The neutral Ti vacancy (site 3 of 4) in Ti$_{4}$Cu$_{3}$Al (P4mm) (32-atom cell, chemical potentials of the pure elements) was studied in hybrid DFT (HSE06) (remark: doubtful: it includes the strain energy of another functional's geometry), where its E$_{f}$ equals 3.06 eV.
A neutral Ge vacancy (site 4 of 4) in Ge3Si4 (I-4m2) (28-atom cell, Ge-rich) was studied in PET-OMat-S (machine-learned potential), where its E$_{f}$ equals 3.16 eV.